Mo (Im-3m), Cu-B pair (Cu on Mo's site and interstitial B), 108-site supercell, 1.87 Å apart, sharing no host neighbours, B beside 5 Mo | r2SCAN meta-GGA (remark: not checked against measurements; the interaction reaches far, so further shells and periodic images may matter) | binding energy (positive for attraction): 1.052 eV
copper (Cu) (Fm3̄m), Ir_Cu + H_i defect complex, 108-site supercell, 4.00 Å apart, sharing 1 host neighbour, H beside 6 Cu | r2SCAN meta-GGA (remark: not checked against measurements) | binding energy (positive for attraction): 0.027 eV